r2SCAN predicts that Y5Si3 (P63/mcm) has an elongation of the equilibrium shape of 1, a flatness of the equilibrium shape of 1.25, a share of the equilibrium shape on its main form of face of 26 %, a mean surface energy of the equilibrium shape of 1.31 J/m², a formation energy of a 5 nm particle of -0.534 eV per atom and a sphericity of the equilibrium shape of 0.97.
r2SCAN gives NaLiSiB3 (P63mc) an elongation of the equilibrium shape of 1 and a share of the equilibrium shape on its main form of face of 81 %.
r2SCAN predicts that Ta$_5$N$_6$ (P6$_3$/mcm, No. 193) has an elongation of the equilibrium shape of 1, a flatness of the equilibrium shape of 1.02, a mean surface energy of the equilibrium shape of 2.18 J/m², a formation energy of a 5 nm particle of -1.120 eV per atom and a sphericity of the equilibrium shape of 0.95.
r2SCAN+rVV10 gives Bi16Te23 (P-3m1) an elongation of the equilibrium shape of 1, a flatness of the equilibrium shape of 2.54, a share of the equilibrium shape on its main form of face of 50 %, a mean surface energy of the equilibrium shape of 0.28 J/m², a formation energy of a 5 nm particle of -0.143 eV per atom and a sphericity of the equilibrium shape of 0.78.
r2SCAN+rVV10 gives Cs$_3$(CO$_3$)Cl (R$\bar{3}$c, No. 167) an elongation of the equilibrium shape of 1, a flatness of the equilibrium shape of 2.24, a share of the equilibrium shape on its main form of face of 73 %, a mean surface energy of the equilibrium shape of 0.20 J/m², a formation energy of a 5 nm particle of -1.933 eV per atom and a sphericity of the equilibrium shape of 0.81.
r2SCAN gives ordered Ge$_{0.125}$Si$_{0.875}$O$_2$ (P3$_1$21, No. 152) (remark: with most of the surface rearranged) an elongation of the equilibrium shape of 1, a flatness of the equilibrium shape of 1.11, a share of the equilibrium shape on its main form of face of 99 %, a mean surface energy of the equilibrium shape of 1.32 J/m², a formation energy of a 5 nm particle of -2.703 eV per atom and a sphericity of the equilibrium shape of 0.81.
r2SCAN predicts that NaCa$_3$Dy$_2$Ru$_6$Si$_6$ (P4mm, No. 99) has an elongation of the equilibrium shape of 1, a flatness of the equilibrium shape of 4.51, a share of the equilibrium shape on its main form of face of 70 %, a mean surface energy of the equilibrium shape of 0.74 J/m², a formation energy of a 5 nm particle of -0.588 eV per atom and a sphericity of the equilibrium shape of 0.65.
r2SCAN predicts that diamond cubic silicon (Fd$\bar{3}$m, No. 227) has an elongation of the equilibrium shape of 1, a flatness of the equilibrium shape of 1, a share of the equilibrium shape on its main form of face of 51 %, a mean surface energy of the equilibrium shape of 1.59 J/m², a formation energy of a 5 nm particle of 0.247 eV per atom and a sphericity of the equilibrium shape of 0.97. In experiments on it, the surface energy is 1.24 J/m².
r2SCAN+rVV10 gives Bi$_4$In$_2$S$_9$ (P$\bar{3}$c1, No. 165) an elongation of the equilibrium shape of 1, a flatness of the equilibrium shape of 1.11, a share of the equilibrium shape on its main form of face of 32 %, a mean surface energy of the equilibrium shape of 0.41 J/m², a formation energy of a 5 nm particle of -0.411 eV per atom and a sphericity of the equilibrium shape of 0.92.
r2SCAN+rVV10 predicts that Ag$_2$Te$_2$Se (R$\bar{3}$m, No. 166) (remark: with most of the surface rearranged) has an elongation of the equilibrium shape of 1.2, a flatness of the equilibrium shape of 1.02, a share of the equilibrium shape on its main form of face of 26 %, a mean surface energy of the equilibrium shape of 0.41 J/m², a formation energy of a 5 nm particle of 0.080 eV per atom and a sphericity of the equilibrium shape of 0.93.
r2SCAN+U gives CaNiO$_3$ (R$\bar{3}$, No. 148) an elongation of the equilibrium shape of 1 and a flatness of the equilibrium shape of 1.47.
r2SCAN predicts that Ba2Fe2OSe2F2 (I4/mmm) has an elongation of the equilibrium shape of 1, a flatness of the equilibrium shape of 1.01, a share of the equilibrium shape on its main form of face of 43 %, a mean surface energy of the equilibrium shape of 0.52 J/m², a formation energy of a 5 nm particle of -2.234 eV per atom and a sphericity of the equilibrium shape of 0.95.
r2SCAN+rVV10 predicts that BiAsS$_3$ (Pnma, No. 62) has an elongation of the equilibrium shape of 1.02, a flatness of the equilibrium shape of 1.09, a share of the equilibrium shape on its main form of face of 19 %, a mean surface energy of the equilibrium shape of 0.43 J/m², a formation energy of a 5 nm particle of -0.185 eV per atom and a sphericity of the equilibrium shape of 0.95.
r2SCAN predicts that Hf$_{11}$Sn$_2$N$_{10}$ (P6$_3$/mmc, No. 194) has an elongation of the equilibrium shape of 1, a flatness of the equilibrium shape of 4.28, a share of the equilibrium shape on its main form of face of 70 %, a mean surface energy of the equilibrium shape of 0.81 J/m², a formation energy of a 5 nm particle of -1.545 eV per atom and a sphericity of the equilibrium shape of 0.63.
r2SCAN+rVV10 predicts that La$_2$InH$_2$ (I4/mmm, No. 139) has an elongation of the equilibrium shape of 1, a flatness of the equilibrium shape of 1.11, a mean surface energy of the equilibrium shape of 1.09 J/m², a formation energy of a 5 nm particle of -0.553 eV per atom, a sphericity of the equilibrium shape of 0.94 and a share of the equilibrium shape on {001} of 0.0 %.
r2SCAN+U+rVV10 gives CuVO$_4$ (Imma, No. 74) an elongation of the equilibrium shape of 1.1, a flatness of the equilibrium shape of 2.74, a share of the equilibrium shape on its main form of face of 51 %, a mean surface energy of the equilibrium shape of 0.62 J/m², a formation energy of a 5 nm particle of -1.433 eV per atom and a sphericity of the equilibrium shape of 0.77.
r2SCAN gives CsSb₄Ta₁₄W₂₀ (P4/mmm) an elongation of the equilibrium shape of 1, a flatness of the equilibrium shape of 8.87, a share of the equilibrium shape on its main form of face of 82 %, a mean surface energy of the equilibrium shape of 0.61 J/m² and a sphericity of the equilibrium shape of 0.46.
r2SCAN gives Y$_2$AgSe (Cmcm, No. 63) an elongation of the equilibrium shape of 1.01, a flatness of the equilibrium shape of 1.37, a share of the equilibrium shape on its main form of face of 55 %, a mean surface energy of the equilibrium shape of 0.74 J/m², a formation energy of a 5 nm particle of -1.019 eV per atom and a sphericity of the equilibrium shape of 0.84.
r2SCAN gives BaAgF$_6$ (R$\bar{3}$m, No. 166) an elongation of the equilibrium shape of 2.03, a flatness of the equilibrium shape of 1, a share of the equilibrium shape on its main form of face of 74 %, a mean surface energy of the equilibrium shape of 0.22 J/m², a formation energy of a 5 nm particle of -2.213 eV per atom and a sphericity of the equilibrium shape of 0.85.
r2SCAN predicts that BaGdO$_3$ (R$\bar{3}$c, No. 167) (remark: with most of the surface rearranged) has an elongation of the equilibrium shape of 1, a flatness of the equilibrium shape of 1, a share of the equilibrium shape on its main form of face of 40 %, a mean surface energy of the equilibrium shape of 0.61 J/m², a formation energy of a 5 nm particle of -2.858 eV per atom and a sphericity of the equilibrium shape of 0.95.
r2SCAN+rVV10 gives ThSb$_3$N (P2$_1$/m, No. 11) an elongation of the equilibrium shape of 1.37, a flatness of the equilibrium shape of 1.2, a share of the equilibrium shape on its main form of face of 29 %, a mean surface energy of the equilibrium shape of 0.62 J/m², a formation energy of a 5 nm particle of -0.691 eV per atom and a sphericity of the equilibrium shape of 0.86.
r2SCAN+rVV10 predicts that In$_2$SbTe (R3m, No. 160) has an elongation of the equilibrium shape of 1.
r2SCAN predicts that Y$_2$(CN$_2$)$_3$ (yttrium carbodiimide) (C2/m, No. 12) has an elongation of the equilibrium shape of 1.74, a flatness of the equilibrium shape of 1.37, a share of the equilibrium shape on its main form of face of 37 %, a mean surface energy of the equilibrium shape of 0.67 J/m², a formation energy of a 5 nm particle of -0.858 eV per atom and a sphericity of the equilibrium shape of 0.83.
r2SCAN+rVV10 predicts that Hf$_4$Nb$_8$TlSi$_{12}$Sb$_8$Te$_4$ (Cm, No. 8) (remark: with most of the surface rearranged) has an elongation of the equilibrium shape of 1.04, a flatness of the equilibrium shape of 6.24, a share of the equilibrium shape on its main form of face of 76 %, a mean surface energy of the equilibrium shape of 0.54 J/m², a formation energy of a 5 nm particle of -0.419 eV per atom and a sphericity of the equilibrium shape of 0.56.
r2SCAN gives La4Ni3Ir (P-3m1) an elongation of the equilibrium shape of 1, a flatness of the equilibrium shape of 2.98, a share of the equilibrium shape on its main form of face of 60 %, a mean surface energy of the equilibrium shape of 0.60 J/m², a formation energy of a 5 nm particle of -0.245 eV per atom and a sphericity of the equilibrium shape of 0.75.
r2SCAN predicts that Ba$_2$Gd$_2$Co$_6$B$_6$Br (P4/nmm, No. 129) has an elongation of the equilibrium shape of 1 and a share of the equilibrium shape on its main form of face of 96 %.
r2SCAN predicts that CsCu$_6$O$_8$ (P4/m, No. 83) has an elongation of the equilibrium shape of 2.95, a flatness of the equilibrium shape of 1, a share of the equilibrium shape on its main form of face of 84 %, a mean surface energy of the equilibrium shape of 0.41 J/m², a formation energy of a 5 nm particle of -0.721 eV per atom and a sphericity of the equilibrium shape of 0.74.
r2SCAN+rVV10 gives CuAu-ordered In$_{0.5}$Ga$_{0.5}$P (P$\bar{4}$m2, No. 115) an elongation of the equilibrium shape of 1.01, a flatness of the equilibrium shape of 1, a share of the equilibrium shape on its main form of face of 63 %, a mean surface energy of the equilibrium shape of 0.93 J/m², a formation energy of a 5 nm particle of -0.236 eV per atom and a sphericity of the equilibrium shape of 0.93.
r2SCAN+rVV10 gives Y3GaN (Pm-3m) an elongation of the equilibrium shape of 1, a flatness of the equilibrium shape of 1, a share of the equilibrium shape on its main form of face of 49 %, a mean surface energy of the equilibrium shape of 1.43 J/m², a formation energy of a 5 nm particle of -0.923 eV per atom and a sphericity of the equilibrium shape of 0.94.
r2SCAN+rVV10 gives CsLiGa2Te2Se2 (P21/m) an elongation of the equilibrium shape of 1, a share of the equilibrium shape on its main form of face of 32 %, a mean surface energy of the equilibrium shape of 0.29 J/m², a formation energy of a 5 nm particle of -0.832 eV per atom and a sphericity of the equilibrium shape of 0.89.
r2SCAN gives Pt$_4$Si$_7$ (Pnma, No. 62) an elongation of the equilibrium shape of 1.11, a flatness of the equilibrium shape of 1.16, a share of the equilibrium shape on its main form of face of 25 %, a mean surface energy of the equilibrium shape of 1.16 J/m², a formation energy of a 5 nm particle of -0.286 eV per atom and a sphericity of the equilibrium shape of 0.91.
r2SCAN+D4 gives Sb$_{16}$Te$_3$ (R$\bar{3}$m, No. 166) an elongation of the equilibrium shape of 1, a flatness of the equilibrium shape of 2.29, a share of the equilibrium shape on its main form of face of 50 %, a mean surface energy of the equilibrium shape of 0.31 J/m², a formation energy of a 5 nm particle of 0.062 eV per atom and a sphericity of the equilibrium shape of 0.79.